Computed values

When gaseous SiF2(SH)⁺ (singlet, cation of: difluoro(sulfanyl)silicon) is calculated with ωB97X-D3(BJ), the zero-point energy is 0.457 eV, the lowest harmonic wavenumber is 205 cm-1 and the highest harmonic wavenumber is 2678 cm-1. We ran ωB97X-D3(BJ) on gaseous SnF2Cl⁻ (singlet, anion of: chlorodifluorotin) and found that its zero-point energy is 0.109 eV. When gaseous MgHEt (name: ethylhydridomagnesium) is calculated with ωB97X-D3(BJ), the zero-point energy is 1.874 eV. We ran ωB97X-D3(BJ) on gaseous WMe3⁺ (triplet, cation of: trimethyltungsten) (remark: a ground state's spin is unsure) and found that its zero-point energy is 2.810 eV. When gaseous Ta(NH2)2 (name: diamidotantalum) is calculated with ωB97X-D3(BJ), the zero-point energy is 1.329 eV, the lowest harmonic wavenumber is 147 cm-1 and the highest harmonic wavenumber is 3671 cm-1. When gaseous Nb(OEt)5⁺ (doublet, cation of: pentaethoxoniobium) is calculated with ωB97X-D3(BJ), the zero-point energy is 9.565 eV. We ran ωB97X-D3(BJ) on gaseous WF3Cl2⁻ (triplet, anion of: dichlorotrifluorotungsten) and found that its zero-point energy is 0.229 eV, its lowest harmonic wavenumber is 100 cm-1 and its highest harmonic wavenumber is 658 cm-1. When gaseous SnCl2(OH2) (name: aquadichlorotin) is calculated with ωB97X-D3(BJ), the zero-point energy is 0.739 eV, the lowest harmonic wavenumber is 111 cm-1 and the highest harmonic wavenumber is 3825 cm-1. We ran ωB97X-D3(BJ) on gaseous InMe2(SiCl3) (name: dimethyl(trichlorosilyl)indium) and found that its zero-point energy is 2.099 eV. We ran ωB97X-D3(BJ) on gaseous GaCl2(OMe) (name: dichloro(methoxo)gallium) and found that its zero-point energy is 1.220 eV, its lowest harmonic wavenumber is 55 cm-1 and its highest harmonic wavenumber is 3120 cm-1. We ran ωB97X-D3(BJ) on gaseous LuBr⁻ (doublet, anion of: lutetium monobromide) (remark: more diffuse functions might bind the anion more) and found that its zero-point energy is 0.013 eV and its harmonic wavenumber is 207 cm-1. When gaseous HfMeCl3 (name: trichloro(methyl)hafnium) is calculated with ωB97X-D3(BJ), the zero-point energy is 1.038 eV, the lowest harmonic wavenumber is 93 cm-1 and the highest harmonic wavenumber is 3121 cm-1. We ran ωB97X-D3(BJ) on gaseous WH2Cl2 (name: dichlorodihydridotungsten) and found that its zero-point energy is 0.418 eV, its lowest harmonic wavenumber is 91 cm-1 and its highest harmonic wavenumber is 2082 cm-1. When gaseous Rh(MeCp) (name: (methylcyclopentadienyl)rhodium) is calculated with ωB97X-D3(BJ), the zero-point energy is 3.027 eV. When gaseous Co(MeCp)H (name: hydrido(methylcyclopentadienyl)cobalt) is calculated with ωB97X-D3(BJ), the zero-point energy is 3.203 eV. We ran ωB97X-D3(BJ) on gaseous Zn(Me-amd)2 (name: bis(N,N'-dimethylacetamidinato)zinc) and found that its zero-point energy is 7.164 eV. We ran ωB97X-D3(BJ) on gaseous SnF2Br⁻ (singlet, anion of: bromodifluorotin) and found that its zero-point energy is 0.102 eV. We ran ωB97X-D3(BJ) on gaseous GeMe3(OiPr) (name: isopropoxytrimethylgermane) and found that its zero-point energy is 5.692 eV. When gaseous HfCp2Cl2 (name: dichlorobis(cyclopentadienyl)hafnium) is calculated with ωB97X-D3(BJ), the zero-point energy is 4.736 eV. When gaseous WO2Et2⁻ (doublet, anion of: diethyldioxotungsten) is calculated with ωB97X-D3(BJ), the zero-point energy is 3.642 eV. We ran ωB97X-D3(BJ) on gaseous Pt(MeCp)Me3⁻ (doublet, rearranged, anion of: trimethyl(methylcyclopentadienyl)platinum) and found that its zero-point energy is 5.932 eV. We ran ωB97X-D3(BJ) on gaseous WO2Br⁻ (singlet, anion of: bromodioxotungsten) and found that its zero-point energy is 0.171 eV. When gaseous ReO (name: rhenium monoxide) is calculated with ωB97X-D3(BJ) (remark: a ground state's spin is unsure; lacks the spin-orbit correction), the zero-point energy is 0.067 eV and the harmonic wavenumber is 1073 cm-1. We ran ωB97X-D3(BJ) on gaseous VO(OMe) (name: methoxooxovanadium) and found that its zero-point energy is 1.202 eV, its lowest harmonic wavenumber is 36 cm-1 and its highest harmonic wavenumber is 3079 cm-1.